bare W(110), one impact of a neutral 25 eV Ar atom, incident along the normal, aimed at a point 0.1 Å from the highest W atom, on a line that passes 0.10 Å from W at the top and 1.48 Å from W 2.1 Å below the top, slab at 0 K, depths below the host's highest atom, negative above it by r2SCAN molecular dynamics (remark: one trajectory, not a mean) => depth of the projectile (at 1.2 fs) -4.27 Å, depth of the projectile (at 7.1 fs) -3.62 Å, depth of the projectile (at 13 fs) -2.97 Å, depth of the projectile (at 19 fs) -2.32 Å, depth of the projectile (at 25.3 fs) -1.68 Å, depth of the projectile (at 29.6 fs) -1.45 Å
clean Pt(111), one impact of a neutral 14.3 eV Xe atom, incident at 45° from the normal, on a line that passes 0.92 Å from Pt at the top and 1.05 Å from Pt at the top, slab at 0 K, depths below the host's highest atom, negative above it by r2SCAN molecular dynamics (remark: one trajectory, not a mean) => depth of the projectile (at 1.3 fs) -4.40 Å, depth of the projectile (at 16.5 fs) -3.91 Å, depth of the projectile (at 30.6 fs) -3.45 Å, depth of the projectile (at 44.8 fs) -2.98 Å, depth of the projectile (at 59 fs) -2.53 Å, depth of the projectile (at 73.6 fs) -2.08 Å
silicon (100) (clean p(2×2) buckled-dimer starting surface, added chlorine coverage 10.2 nm⁻²), one impact of a neutral 25 eV Ar atom, incident along the normal, on a line that passes 1.55 Å from Cl 0.7 Å below the top and 1.81 Å from Cl 1.9 Å below the top, slab at 0 K, depths below the host's highest atom, negative above it by r2SCAN molecular dynamics (remark: one trajectory, not a mean) => depth of the projectile (at 40.9 fs) 1.09 Å, depth of the projectile (at 90.7 fs) 3.34 Å, depth of the projectile (at 196.8 fs) 2.58 Å, depth of the projectile (at 340.8 fs) -0.56 Å, depth of the projectile (at 445.8 fs) -3.78 Å
fluorinated monoclinic HfO₂(1̄11) at a coverage of 18.3 F nm⁻², one impact of a neutral 25 eV Ar atom, incident along the normal, on a line that passes 1.14 Å from F 1.0 Å above the top and 1.30 Å from Hf 0.5 Å below the top, slab at 0 K, depths below the host's highest atom, negative above it by r2SCAN molecular dynamics (remark: one trajectory, not a mean) => depth of the projectile (at 1.2 fs) -4.00 Å, depth of the projectile (at 7.1 fs) -3.35 Å, depth of the projectile (at 13.1 fs) -2.70 Å, depth of the projectile (at 19.4 fs) -2.06 Å, depth of the projectile (at 20.7 fs) -1.93 Å, depth of the projectile (at 26.8 fs) -1.44 Å